EAM (force field) run on Co3Al (space group P-6m2), (11-20) surface, 6.4 Å film finished: E_surf = 1.85 J m⁻²
optB86b-vdW run on SrAsH (space group No. 160), neutral O at an interstitial site (Oᵢ), 48-atom cell, from the pure elements (remark: doubtful: it includes the strain energy of another functional's geometry) finished: formation enthalpy = -2.51 eV
HISS run on YPd5Si (space group P4/mmm), Ni substituting for Pd (12-fold site), 1 in 20 finished: DOS within ~0.4 eV of EF = 0.129 states/eV per atom
PBE0+SOC run on HfTiS2Se2 (space group C2/m), neutral Ti-on-Hf antisite, 36-atom cell finished: calculated maximum bandgap in the neighbourhood of the Fermi energy = 1.105 eV, calculated gap between the highest occupied and lowest unoccupied levels = 1.105 eV
rMS-RPBEl run on W₂Ga₂Al₇(0 1 0) surface (space group No. 12), 8.1 Å film (remark: doubtful: it includes the strain energy of another functional's geometry) finished: E_surf = 1.33 J m⁻²
PET-OMat-S (machine-learned potential) run on Sc₄NiCu₂Ga (space group No. 166) finished: ΔEf = -0.43 eV atom⁻¹
HSE06 run on Hf₅AlSn₂ (space group No. 15), Sc atom occupying a Hf lattice site (Sc_Hf) (15-fold site), 1 in 20 finished: DOS within ~0.4 eV of EF = 0.619 states/eV per atom
r2SCAN run on Cu₂ZnSnSeTe₃ (space group No. 8), neutral vacancy on the Cu sublattice (V_Cu), 32-atom cell finished: average displacement of first-nearest-neighbor atoms away from the defect site = -0.084 angstrom, maximum host-atom displacement = 0.124 angstrom
r2SCAN run on Zn₂Y₃InGe₂N₈ (space group No. 5) finished: mean nearest-neighbour (NN) distance of yttrium for a coordination number of 4 = 2.224 angstrom, mean nearest-neighbour (NN) distance of indium for a coordination number of 4 = 2.160 angstrom
r²SCAN+D3(BJ) run on ScHf₃Te₈ (space group No. 12) finished: atomic volume = 31.3 Å3/atom
r2SCAN run on La₅Ga₂Sn (space group No. 140) finished: lattice constant a = 8.562 angstrom, unit-cell parameter c = 13.60 angstrom
PBEsol run on W5Mo3 (space group R32) finished: atomic volume = 15.8 Å3/atom